Calculated properties

Q: What does HSE06@PBE give for the (010) face of C₃Ge₂Sn in Imm2, orthorhombic (slab thickness 10.0 Å, H-passivated)?
A: The computed E_g^dir is 2.779 eV.

Q: What does PBE give for the (110) face of C₂TaV in P4/mmm, tetragonal (10.9 Å thick)?
A: The E_vac − E_F is 3.9 eV.